Computed values

At the r2SCAN meta-GGA level, copper-site zinc (Zn_Cu) in CuRh2Zr in No. 123 (site fraction 1/8) shows a lattice constant a of 4.037 Å, a lattice constant c of 3.634 Å, a mean distance from the doped site to its 12 nearest neighbours of 2.776 Å and a change in volume per atom of 0.337 %.